First-principles data

1. BiSb$_3$Se$_3$Te$_3$ (Cm), neutral vacant Sb site (Va$_\text{Sb}$) (site 2 of 3), 30-atom host supercell, chemical potentials taken from the elemental phases: PET-OMat-S+D3(BJ) (machine-learned potential) formation energy 1.66 eV